trigonal Cu₂NaTe₂ (P-3m1, trigonal), (10-10) surface plane | r2SCAN+rVV10 | E_surf: 0.42 J/m2